Relaxed structures from a DFT study of the gas-phase ligand exchange WH3(O)Cl + AlH3 → WH4(O) + AlH2Cl

They can include metastable forms and fragments. Learned potentials proposed many of the starting structures.

A free molecule (4 H, 1 O and 1 W atoms, singlet), relaxed in ωB97X-D3(BJ):
6
pbc="F F F"
W -0.166 0.196 0.099
H 1.015 -0.909 -0.404
H 0.028 -1.263 0.925
H 0.85 0.579 -1.194
H -0.136 1.514 1.289
O -1.59 -0.116 -0.715

The products' complex (1 Al, 1 Cl, 6 H, 1 O and 1 W atoms, singlet), relaxed in ωB97X-D3(BJ):
10
pbc="F F F"
W 0.86 -0.274 -0.324
Cl -1.74 1.307 2.379
H 0.225 -1.321 -1.505
H 1.904 -0.607 -1.629
H 1.203 -0.807 1.253
O 0.07 1.304 -0.355
Al -1.557 0.787 0.365
H -2.767 0.777 -0.623
H -0.709 -0.89 0.344
H 2.511 -0.275 0.095

The reactants' complex (1 Al, 1 Cl, 6 H, 1 O and 1 W atoms, singlet), relaxed in ωB97X-D3(BJ):
10
pbc="F F F"
W -0.172 -0.049 0.941
Cl -1.856 1.332 1.562
H 0.598 0.345 2.415
H 0.164 -1.229 2.092
H -0.774 -1.599 0.674
O 1.245 -0.008 -0.08
Al 0.462 0.265 -1.79
H -1.007 0.216 -0.877
H 0.721 1.752 -2.253
H 0.617 -1.025 -2.682

The reactants' complex (1 Al, 1 Cl, 6 H, 1 O and 1 W atoms, singlet), relaxed in ωB97X-V:
10
pbc="F F F"
W -0.173 -0.049 0.937
Cl -1.87 1.325 1.565
H 0.588 0.348 2.417
H 0.166 -1.223 2.095
H -0.771 -1.6 0.671
O 1.244 -0.008 -0.085
Al 0.474 0.266 -1.803
H -0.982 0.212 -0.835
H 0.715 1.756 -2.268
H 0.609 -1.027 -2.695
